Formula	Space group	System	Method	Remark	d_min(P–O) at the defect [Å]	Oxygen–oxygen bond distance in the defect centre [Å]
α-quartz GeO2	P3121	P on Ge's site next to a vacancy of Ge, charge -1, C1 symmetry	RPBE at r2SCAN's lattice	further local modes may be missing	1.479	1.482